GGA-PBE predicts that GeNi3Si3Ti (space group Pm) has an energy of formation of -0.35 eV/atom.
GGA-PBEsol predicts that Se5TaV (space group Pm) has an energy of formation of -0.37 eV/atom.
vdW-DF predicts that O6SnSr2Zr (space group Amm2) (remark: doubtful: it includes the strain energy of another functional's geometry) has an energy of formation of -3.01 eV/atom.
GGA-PBEsol gives TaZr (space group P-3m1) an energy of formation of 0.25 eV/atom.
GGA-PBEsol gives C2GeSnTi2 (space group P3m1) (remark: doubtful: it includes the strain energy of another functional's geometry) an energy of formation of 0.22 eV/atom.
GGA-PBE predicts that Co2Fe5Ni3 (space group P4/mmm) has an energy of formation of -0.02 eV/atom.
PBE+D3 predicts that CsO6S2 (space group Fd-3m) (remark: doubtful: it includes the strain energy of another functional's geometry) has an energy of formation of -0.69 eV/atom.
GGA-PBEsol gives RbKCuBr4 (space group I-4m2) an energy of formation of -1.12 eV/atom.